Formula; Space group; Case; Theory; Remark; Result
α-Al₂O₃; -; defect pair of substitutional C on the O site and substitutional Ga on the Al site, charge +3, spin 1/2, about C1 symmetry, nucleus: O with 1 C at 1.42 Å and 3 Al at 1.95 to 2.08 Å, 1.42 Å from the atom with the most spin; DD-PBE0 on HSE06 geometries; -; "isotropic hyperfine interaction with the oxygen-17 nucleus -10.7 MHz; electron–nuclear dipolar coupling constant T for ¹⁷O (A∥ = A_iso + 2T) -14.1 MHz; ¹⁷O CQ -7.88 MHz; Voronoi spin population of the atom 0.072 electrons"
cubic Y2O3; Ia-3; Al on Y's site next to N on O's site, charge +2, spin 1/2, on the Y site with 6 O at a mean 2.28 Å, about C1 symmetry, nucleus: O with 1 Al at 1.81 Å and 3 Y at 2.30 to 2.45 Å, 2.73 Å from the atom with the most spin; r2SCAN on HSE06 geometries; in a test radical the isotropic part was over 25% off the all-electron value; "isotropic hyperfine interaction with the oxygen-17 nucleus -4.98 MHz; electron–nuclear dipolar coupling constant T for ¹⁷O (A∥ = A_iso + 2T) -2.80 MHz"
monoclinic ZrO₂; P2₁/c; defect pair of substitutional Cl on the O site and an O monovacancy, charge +2, spin 1/2, on the O site with 3 Zr at a mean 2.09 Å and the O site with 3 Zr at a mean 2.09 Å, about C1 symmetry, nucleus: O with 4 Zr at 2.09 to 2.27 Å, 2.09 Å from the atom with the most spin; DD-PBE0 on HSE06 geometries; -; "isotropic hyperfine interaction with the oxygen-17 nucleus -6.60 MHz; electron–nuclear dipolar coupling constant T for ¹⁷O (A∥ = A_iso + 2T) -1.53 MHz; ¹⁷O CQ -0.74 MHz; Voronoi spin population of the atom 0.010 electrons"
HfO2; Pca21; La on Hf's site next to Si on Hf's site, charge 0, spin 1/2, about C1 symmetry, nucleus: O with 3 Hf at 2.06 to 2.12 Å, 2.56 Å from the atom with the most spin; r2SCAN on HSE06 geometries; "a lower, rearranged state exists; the electron may be partly the host's own; in a test radical the isotropic part was over 25% off the all-electron value"; "isotropic hyperfine interaction with the oxygen-17 nucleus -11.5 MHz; electron–nuclear dipolar coupling constant T for ¹⁷O (A∥ = A_iso + 2T) -10.5 MHz"
hafnon (HfSiO₄); -; defect pair of substitutional La on the Hf site and a H interstitial, charge +1, spin 1/2, about C1 symmetry, nucleus: O with 1 Si at 1.66 Å and 2 Hf at 2.19 to 2.30 Å, 2.24 Å from the atom with the most spin; r2SCAN on HSE06 geometries; "the defect's images may have set the spin's place; in a test radical the isotropic part was over 25% off the all-electron value"; "isotropic hyperfine interaction with the oxygen-17 nucleus -66.6 MHz; electron–nuclear dipolar coupling constant T for ¹⁷O (A∥ = A_iso + 2T) -56.5 MHz"
β-Ga₂O₃; -; defect pair of substitutional Mg on the Ga site and a Ga interstitial, charge +1, spin 1/2, on the Ga site with 6 O at a mean 2.00 Å, about C1 symmetry, nucleus: O with 4 Ga at 1.90 to 2.11 Å, 1.91 Å from the atom with the most spin; PBEsol on HSE06 geometries; this charge is never the stable one; "isotropic hyperfine interaction with the oxygen-17 nucleus -76.8 MHz; electron–nuclear dipolar coupling constant T for ¹⁷O (A∥ = A_iso + 2T) -7.93 MHz; ¹⁷O CQ 2.00 MHz; Voronoi spin population of the atom 0.059 electrons"
MgO; -; substitutional Zr on the Mg site, charge 0, spin 1, about D4h symmetry, nucleus: O with 6 Mg at 2.09 to 2.11 Å, 4.71 Å from the atom with the most spin, mean of 8 alike; PBEsol on HSE06 geometries; a mean over unlike nuclei or directions; "isotropic hyperfine interaction with the oxygen-17 nucleus -3.92 MHz; electron–nuclear dipolar coupling constant T for ¹⁷O (A∥ = A_iso + 2T) -0.13 MHz; ¹⁷O CQ 0.15 MHz; Voronoi spin population of the atom 0.002 electrons"
α-quartz SiO2; P3221; C on Si's site next to S on O's site, charge -1, spin 1/2, about C1 symmetry, nucleus: O with 1 C at 1.36 Å and 1 Si at 1.62 Å, 1.36 Å from the atom with the most spin; DD-PBE0 on HSE06 geometries; a lower, rearranged state exists; "isotropic hyperfine interaction with the oxygen-17 nucleus -13.3 MHz; electron–nuclear dipolar coupling constant T for ¹⁷O (A∥ = A_iso + 2T) -18.3 MHz; ¹⁷O CQ -9.58 MHz; Voronoi spin population of the atom 0.092 electrons"